Calculated properties

compound, symmetry, functional, remark, theoretical band gap [eV]
Ti2Pt3S5Se5, P3m1, GFN1-xTB (tight binding), doubtful: it relaxed to a cell whose proportions differ from the given one's by over 8%, 0.00
Ba2Ag3Se2S2, I4/mmm, r2SCAN, -, 0.00